Calculated properties

HSE06 (relaxed in HSE06) predicts that N occupying the oxygen site in a-InGaZnO₄ (O site originally coordinated by Ga (1.89 Å), two Zn (2.07 and 2.15 Å) and In (2.13 Å)) (remark: a learned potential made the glass; not checked against measurements, and a related check on crystals missed; one site in one model) has a (1+/0) level's depth below the conduction band minimum of 0.66 eV, a (0/1-) level's depth below the conduction band minimum of 0.64 eV, a (1+/1-) level relative to the valence band maximum of 1.87 eV, a (1+/0) level relative to the valence band maximum of 1.86 eV and a (0/1-) level relative to the valence band maximum of 1.88 eV.